Calculated properties

[DFT-r2SCAN] trigonal Al₃PAsSb (P3m1, No. 156), neutral antisite Al on the Sb sublattice (Al_Sb), 24-atom supercell: mean outward relaxation of the nearest neighbours around the defect = -0.045 angstrom, maximum change in position of a host atom = 0.111 angstrom
[DFT-PBEsol] orthorhombic IrMoO₅ (Amm2, No. 38), neutral vacant Ir site (Va_Ir), 28-atom supercell: mean outward relaxation of the nearest neighbours around the defect = 0.096 angstrom, maximum change in position of a host atom = 0.233 angstrom
[DFT-PBE] rhombohedral NbSiC₂ (R3m, No. 160), neutral vacant C site (Va_C) (3-fold site), 28-atom supercell: mean outward relaxation of the nearest neighbours around the defect = 0.007 angstrom, maximum change in position of a host atom = 0.352 angstrom
[DFT-r2SCAN] rhombohedral SrAg₄AsSb (R3m, No. 160), neutral antisite As on the Sb sublattice (As_Sb), 28-atom supercell: mean outward relaxation of the nearest neighbours around the defect = -0.187 angstrom, maximum change in position of a host atom = 0.281 angstrom
[DFT-PBE] CoNiGe2 (Pmn21), neutral Co vacancy, 32-atom cell: mean outward relaxation of the nearest neighbours around the defect = -0.004 angstrom, maximum change in position of a host atom = 0.198 angstrom
[DFT-PBEsol] Ge3Si3N8 (Pm), neutral N vacancy (site 4 of 8), 28-atom cell: mean outward relaxation of the nearest neighbours around the defect = -0.072 angstrom, maximum change in position of a host atom = 0.252 angstrom
[DFT-PBE] monoclinic In₃Al₂P₅ (Cm, No. 8), neutral vacant Al site (Va_Al) (site 2 of 2), 30-atom supercell: mean outward relaxation of the nearest neighbours around the defect = -0.001 angstrom, maximum change in position of a host atom = 0.378 angstrom
[DFT-PBE] CaS (R-3m), neutral Ca vacancy, under +1.2% of biaxial strain in the (111) plane, 32-atom cell: mean outward relaxation of the nearest neighbours around the defect = 0.094 angstrom, maximum change in position of a host atom = 0.094 angstrom
[DFT-PBE] trigonal InGaPAs (P3m1, No. 156), neutral vacant Ga site (Va_Ga), 36-atom supercell: mean outward relaxation of the nearest neighbours around the defect = -0.126 angstrom, maximum change in position of a host atom = 0.342 angstrom
[DFT-PBE] cubic Be₄CuCd (F4̄3m, No. 216), neutral vacant Be site (Va_Be), 24-atom supercell: mean outward relaxation of the nearest neighbours around the defect = 0.012 angstrom, maximum change in position of a host atom = 0.104 angstrom
[DFT (LDA)] BaTiO3 (Amm2), neutral Ti vacancy, under +2.4% of biaxial strain in the (001) plane, 30-atom cell: mean outward relaxation of the nearest neighbours around the defect = 0.203 angstrom, maximum change in position of a host atom = 0.288 angstrom
[DFT-PBE] Fe6Co5Ni (Pmmm), neutral Co vacancy (site 2 of 3), 24-atom cell: mean outward relaxation of the nearest neighbours around the defect = -0.103 angstrom, maximum change in position of a host atom = 0.103 angstrom
[DFT (LDA)] rhombohedral CoNiSi₄ (R3̄m, No. 166), neutral vacant Co site (Va_Co), 24-atom supercell: mean outward relaxation of the nearest neighbours around the defect = -0.042 angstrom, maximum change in position of a host atom = 0.116 angstrom
[DFT-PBE] GeSi2N4 (Pm), neutral N vacancy (site 8 of 8), 28-atom cell: mean outward relaxation of the nearest neighbours around the defect = -0.011 angstrom, maximum change in position of a host atom = 0.046 angstrom
[DFT-PBE] trigonal WMo₃N₄ (P3̄m1, No. 164), neutral vacant W site (Va_W), 32-atom supercell: mean outward relaxation of the nearest neighbours around the defect = 0.002 angstrom, maximum change in position of a host atom = 0.107 angstrom
[DFT-r2SCAN] luzonite AlGa₃As₄ (P4̄3m, No. 215), neutral vacant Al site (Va_Al), 64-atom supercell: mean outward relaxation of the nearest neighbours around the defect = -0.194 angstrom, maximum change in position of a host atom = 0.194 angstrom
[DFT-PBEsol] tetragonal hafnium titanate (HfTiO₄) (I4̄m2, No. 119), neutral antisite Ti on the Hf sublattice (Ti_Hf), 30-atom supercell at -1.6% (001) epitaxial strain: mean outward relaxation of the nearest neighbours around the defect = -0.080 angstrom, maximum change in position of a host atom = 0.093 angstrom
[DFT-PBEsol] Ti2GaC MAX phase (P63/mmc), neutral Ga vacancy, 32-atom cell: mean outward relaxation of the nearest neighbours around the defect = 0.003 angstrom, maximum change in position of a host atom = 0.032 angstrom
[DFT-PBEsol] K3Na3B2S6 (P-1), neutral B-on-S antisite (site 1 of 3), 28-atom cell: mean outward relaxation of the nearest neighbours around the defect = 0.226 angstrom, maximum change in position of a host atom = 0.855 angstrom
[DFT-PBE] CdHgTe2 (R3m), neutral Cd-on-Hg antisite, 28-atom cell: mean outward relaxation of the nearest neighbours around the defect = -0.011 angstrom, maximum change in position of a host atom = 0.012 angstrom
[DFT-r2SCAN] orthorhombic GeSi₃O₈ (Cmmm, No. 65), neutral vacant O site (Va_O) (site 1 of 3), 24-atom supercell: mean outward relaxation of the nearest neighbours around the defect = -0.062 angstrom, maximum change in position of a host atom = 0.401 angstrom
[DFT-PBEsol] rhombohedral Lu₂IrAgBi₂ (R3m, No. 160), neutral antisite Lu on the Ag sublattice (Lu_Ag), 24-atom supercell: mean outward relaxation of the nearest neighbours around the defect = 0.129 angstrom, maximum change in position of a host atom = 0.314 angstrom
[DFT-PBEsol] triclinic Ge₂Si₃ (P1̄, No. 2), neutral vacant Si site (Va_Si) (site 3 of 3), 30-atom supercell: mean outward relaxation of the nearest neighbours around the defect = -0.394 angstrom, maximum change in position of a host atom = 0.636 angstrom
[DFT-PBEsol] trigonal SnSiC₂ (P3m1, No. 156), neutral antisite C on the Si sublattice (C_Si) (site 3 of 3), 36-atom supercell: mean outward relaxation of the nearest neighbours around the defect = -0.235 angstrom, maximum change in position of a host atom = 0.254 angstrom